## Nb3Mo2N5 (R-3m, #166)
PET-MAD-S 1.6 (machine-learned potential) results
average volume per atom: 10.6 Å³ per atom

## Nb6CN5 (C2/m, #12)
PET-OMAD-S (machine-learned potential) results
VRH shear modulus G: 138.5 GPa
isotropic Young's modulus in the Voigt–Reuss–Hill (VRH) scheme: 358.8 GPa
Hill-averaged Poisson ratio: 0.295
longitudinal sound velocity vl (polycrystalline): 7.577 km/s
transverse acoustic velocity vT in polycrystalline form: 4.083 km/s
Debye temperature from elastic wave velocities: 616.8 K

## cubic ZrSrO3 (Pm-3m, #221)
revPBE results
remark: doubtful
hole effective mass (harmonic mean over directions): 1.330 m_e

## C15 Zn2Hf (Fd-3m, #227)
PBEsol results
density of states N(E) averaged over approximately EF ± 0.2 eV: 1.116 states/eV per atom
m.p.: 1341 K